DFT results

According to RPBE, a Mo-vacancy complex (Mo(Co)–Vac(Co)) in hcp cobalt (space group P6₃/mmc, no. 194) (at the global minimum of its migration energy profile) has a site-projected magnetic moment at the solute, μ_solute of -0.7 μ_B and a defect-induced magnetic moment change ΔM of -5.4 μ_B.

At the r2SCAN level, a substitutional Mn atom (Mn(Au)) in face-centered cubic gold shows a site-projected magnetic moment at the solute, μ_solute of 4.3 μ_B and a defect-induced magnetic moment change ΔM of 4.5 μ_B.

According to r2SCAN, a Cr-vacancy complex (Cr(Ru)–Vac(Ru)) in hexagonal close-packed ruthenium (at the global minimum of its migration energy profile) has a site-projected magnetic moment at the solute, μ_solute of 1.9 μ_B and a defect-induced magnetic moment change ΔM of 0.5 μ_B.

At the PBEsol level, an In-vacancy complex (In(Ti)–Vac(Ti)) in α-titanium (space group P6₃/mmc, no. 194) (at the global minimum of its migration energy profile) shows a site-projected magnetic moment at the solute, μ_solute of 0.0 μ_B and a defect-induced magnetic moment change ΔM of 0.0 μ_B.